| formula | system | theory | remark | ionisation energy [eV] |
|---|---|---|---|---|
| stannic oxide (SnO2) | two-dimensional (2D) nanosheet | SCAN | - | 8.73 |
| Re1 S4 V1 | two-dimensional (2D) nanosheet, -1% equibiaxial in-plane strain | AM05 | - | 5.73 |
| Al4 S2 Se1 Te1 | two-dimensional (2D) nanosheet | HSE06@PBE | doubtful | 5.87 |
| boron antimonide (BSb) | two-dimensional (2D) nanosheet | r²SCAN+D3(BJ) | - | 4.65 |
| In2 S1 Se1 | two-dimensional (2D) nanosheet, ΔL/L0 = +4% along the in-plane direction orthogonal to a shortest lattice vector, other dimensions clamped | DFT-PBEsol | - | 6.05 |
| Br1 I1 Nb1 O1 | two-dimensional (2D) nanosheet | DFT-PBE | - | 5.30 |
| WMoSe4 | sheet, +1.6% biaxial strain in its plane | DFT-r2SCAN | - | 5.51 |
| Ba1 O4 Sn3 | two-dimensional (2D) nanosheet | BLYP+SOC | doubtful | 5.08 |
| Ge1 Sb2 Se2 Te2 | two-dimensional (2D) nanosheet, uniaxial Δa/a0 = -1.5%, with a the shortest lattice vector | r²SCAN+SOC | doubtful | 5.94 |
| lead selenite (PbSeO3) | two-dimensional (2D) nanosheet | PBE0@PBE | - | 7.19 |
| Bi3 Sb1 Te6 | two-dimensional (2D) nanosheet, uniaxial Δa/a0 = +1.2%, with a the shortest lattice vector | revPBE+D3(BJ) | - | 5.08 |
| Cl3 I3 Pb1 Ti1 | two-dimensional (2D) nanosheet, -0.8% equibiaxial in-plane strain | PW91 | doubtful | 6.05 |
| boron nitride (BN) | two-dimensional (2D) nanosheet | DFT-HSE06 | - | 6.62 |
| Al6 S1 Se5 | two-dimensional (2D) nanosheet, +1% equibiaxial in-plane strain | LAK | - | 6.24 |
| Hf1 O1 Se1 | two-dimensional (2D) nanosheet | DFT (LDA) | doubtful | 4.27 |
| Bi1 Sc1 Se1 Te2 | two-dimensional (2D) nanosheet | DFT (LDA) | - | 5.59 |